formula & space group & case & method & result \\
\hline
ThNiCuGe$_{2}$ & I-4m2 & - & DFT (r2SCAN) & net spin moment 0.0 Bohr magnetons per atom \\
SiS$_{2}$ & I2$_{1}$2$_{1}$2$_{1}$ & - & DFT (r2SCAN) & weighted surface energy of the Wulff shape 0.53 J m⁻²; Wulff area fraction of the main facet family 41 %; degree of flatness of the equilibrium particle shape 1.68; elongation of the Wulff shape 1.12; E$_{form}$ (5 nm NP) -0.602 eV/atom \\
MoS2: monolayer MoS2 with 4 O added, structure ffb60b & - & - & our DFT code (PBEsol) & total energy change from the initial state 0.43 eV \\
TiNF & P4/nmm & - & r2SCAN+rVV10 & net spin moment 0.0 Bohr magnetons per atom \\
3C-C layer (10 µm, 5e16 cm⁻³ doping) & - & - & Quantum ESPRESSO (PBE) & reverse breakdown voltage V$_{BR}$ 437 V; maximum field strength at breakdown 3.70 MV/cm; hole impact ionization threshold energy 6.30 eV \\
CeRhSb & P6$_{3}$/mmc & - & hybrid DFT (HSE06) & computed VBM–CBM gap 0.0 eV \\
Na$_{3}$MoO$_{4}$Cl & P4/nmm & - & hybrid DFT (HSE06) & computed VBM–CBM gap 5.9 eV \\
PrPt & Cmcm & (0 1 0) surface plane & RPBE & DFT-RPBE adsorption energy E$_{ads}$ of H -0.27 eV; RPBE-calculated adsorption energy E$_{ads}$ for CH$_{3}$ 0.70 eV; difference in adsorption energy (H minus CH$_{3}$) calculated with the RPBE functional -0.96 eV \\